Calculated properties

Q: What does HSE06-D3(BJ)//r2SCAN+rVV10 give for the reaction SnH4(g) → SnH3* + H* (dissociative adsorption) at two bonded surface atoms (bare Si and bare Si) on H-terminated Si(110) except at the reaction site (1.25 nm² supercell) (remark: not checked against measurements)?
A: The reactant adsorption energy (negative if bound) is -0.72 eV and the overall reaction energy, from the separated reactants to the product is -2.80 eV.

Q: What does r2SCAN + Boltzmann transport give for D019 Ni<sub>3</sub>Sn (remark: this method missed its lab check)?
A: The EMFP at 295 K, ∥ a (ρλ product / phonon-limited resistivity) is 11.5 nm, the c-axis electron mean free path at 295 K, ρλ/ρ<sub>ph</sub> is 10.8 nm, the current-weighted average electronic mean free path in the a direction at 295 K is 12.7 nm and the current-weighted electron mean free path along the c axis at 295 K is 12.1 nm.

Q: What does rev-vdW-DF2 give for CH<sub>2</sub>CHCH adsorbed on the Ru(0001) surface?
A: The net QTAIM charge on the adsorbate is -0.58 e, the ΔWF on adsorption, 1.02 nm² per adsorbate is -0.61 eV and the wavenumber of the stiffest harmonic adsorbate mode is 3041 cm^-1.

Q: What does ωB97M-V//ωB97X-D3(BJ) (ωB97X-V for some structures) give for the gas-phase oxygen transfer Ru(C6H6) + N2O → RuO(C6H6) + N2?
A: The ratio of the Eckart tunneling-corrected to the uncorrected rate constant at 100 °C (highest TS, singlet pathway) is 1, the ratio of the Eckart tunneling-corrected to the uncorrected rate constant at 200 °C (highest TS, singlet pathway) is 1, the ratio of the Eckart tunneling-corrected to the uncorrected rate constant at 300 °C (highest TS, singlet pathway) is 1 and the ratio of the Eckart tunneling-corrected to the uncorrected rate constant at 400 °C (highest TS, singlet pathway) is 1.

Q: What does r2SCAN+rVV10 give for one H2O molecule in silicon (amorphous, hydrogenated, 10 at.% H, cell formula H<sub>12</sub>Si<sub>108</sub>) (in one cell's bottleneck (nearest atom of the empty glass 0.65 Å from its center), at the TS, where the tightest contact is H···H at 1.57 Å) (remark: a learned potential made the glass; for the intact gas, which may also react with the glass; what the saddle joins is unconfirmed)?
A: The rigid-host harmonic ω<sub>max</sub> of the guest is 3250 cm^-1, the 2nd highest harmonic vibrational wavenumber of the guest in the rigid glass is 3140 cm^-1, the 3rd highest harmonic vibrational wavenumber of the guest in the rigid glass is 1490 cm^-1, the 4th highest harmonic normal-mode frequency of the gas species with the glass network fixed is 750 cm^-1, the 5th highest harmonic normal-mode frequency of the gas species with the glass network fixed is 580 cm^-1 and the 6th highest harmonic normal-mode frequency of the gas species with the glass network fixed is 460 cm^-1.

Task: estimate the HSE06 ΔSCF on r2SCAN+rVV10 geometries result for an O atom (in HO2; bonded to O, and to Zn of the surface; accepting an H bond from O) of reacted H2O2 (split into HO2 (on Zn) and H (on O)) on InGaZnO<sub>4</sub> (amorphous, bare surface) (θ = 0.86 nm⁻²) (remark: its lab check passed, but had no case like this; one small patch, and a learned potential made the glass; other products may be lower; less sure, as electrons probably drifted into a level that the hole pulls down).
Answer: oxygen 1s ionisation energy referred to the adsorbate-free surface's vacuum level after calibration against a single measured line 538.34 eV and ΔE<sub>B</sub>(O 1s) relative to the substrate line 2.30 eV

Q: What does harmonic transition-state theory on RPBE//rev-vdW-DF2 give for N<sub>2</sub>(ads) → 2 N(ads) on W(110)?
A: The log10 of the forward rate constant in s⁻¹ at 200 °C is 9.8, the log10 of the forward rate constant in s⁻¹ at 300 °C is 10.4, the log10 of the forward rate constant in s⁻¹ at 400 °C is 10.9, the log10 of the backward rate constant in site⁻¹ s⁻¹ at 300 °C and unit coverages is -8.3 and the log10 of the reactive sticking probability at 300 °C is 0.0.

Q: What does DFT (r2SCAN) give for wurtzite AlN with 50% Y on the cation sublattice (zero stress, single Al<sub>24</sub>Y<sub>24</sub>N<sub>48</sub> SQS, monodomain state) (remark: the same calculation in r2SCAN+rVV10 missed its lab check)?
A: The piezoelectric charge constant d33 is 32.2 pm/V, the piezoelectric charge constant d31 is -13.4 pm/V, the piezoelectric charge constant d15 is -3.5 pm/V and the film piezoelectric modulus d33,f under substrate clamping, along c is 14.75 pm/V.

Q: What does DFT (PBEsol) give for Mg/Ti co-doped rocksalt GaN with 8.33% Mg and 8.33% Ti on the cation sites (cell and ions relaxed to zero stress, single Ga<sub>40</sub>Mg<sub>4</sub>Ti<sub>4</sub>N<sub>48</sub> SQS cell) (remark: not checked against measurements)?
A: The a is 4.233 Å.

Task: estimate the ωB97X-D3(BJ) result for the homogeneous gas reaction in which VOCl<sub>3</sub> and Al(CH<sub>3</sub>)<sub>3</sub> swap ligands to yield VO(CH<sub>3</sub>)Cl<sub>2</sub> and Al(CH<sub>3</sub>)<sub>2</sub>Cl.
Answer: r(V–C) for the bond formed in the first product 1.98 Å, Mayer bond order of the new V-C bond in the first product 1.15, q_V (Hirshfeld, product 1) 0.47 e, length of the newly formed Al–Cl bond in the second product 2.11 Å, BO_Mayer(Al–Cl) of the new bond in product 2 1.14 and Hirshfeld (stockholder) charge on the second product's Al atom 0.58 e

Q: What does hybrid DFT (HSE06) give for tetragonal (P42/nmc) ZrO2 with Ca on 3.12% of the cation sites, compensating vacancies on 1.56% of the O sites and uncompensated vacancies on 3.12% of the O sites (stress-free, one quasi-random Zr31CaO61 cell) (remark: not checked against measurements)?
A: The tr(ε<sub>∞</sub>)/3 is 5.05.

Task: estimate the scalar-relativistic r2SCAN result for an isolated pair of neutral N and Ca atoms (lowest electronic state found, spin-unrestricted).
Answer: net number of unpaired electrons at 0.35 Å 1, net number of unpaired electrons at 0.4 Å 1, net number of unpaired electrons at 0.45 Å 1, net number of unpaired electrons at 0.6 Å 1, net number of unpaired electrons at 0.7 Å 1 and net number of unpaired electrons at 0.8 Å 1